Formula  Symmetry  Theory  Mixing energy relative to ZnS and ZnSe in the F-43m structure [meV per atom]
Zn4Se3S  P-43m  rSCAN  7.476
cubic Zn4SeS3  P-43m, No. 215  rSCAN  8.059